Simulation summary

* corundum-type Mg₄Ta₂O₉ (space group P-3c1), hydrogen interstitial (Hᵢ): HSE charge-state transition level (+1/-1) referenced to the VBM 4.11 eV, charge-state transition level (+1/-1) under the CBM 1.93 eV
* β-trisilicon tetranitride, vacant silicon site (VSi): r²SCAN (remark: v_Si(-4) may not be converged; v_Si can rearrange into a lower defect) charge-state transition level (-3/-4) referenced to the VBM 2.85 eV
* AgGeSiP3 (space group Cm), P on Ge's site: r²SCAN with HSE06 band edges charge-state transition level (0/-1) referenced to the VBM 0.12 eV, charge-state transition level (0/-1) under the CBM 0.20 eV
* MoN₂ (molybdenum dinitride) (space group P6₃/mmc), sulfur-on-nitrogen substitution (SN): r²SCAN with HSE06 band edges charge-state transition level (+1/0) referenced to the VBM 1.52 eV, charge-state transition level (+1/0) under the CBM 0.05 eV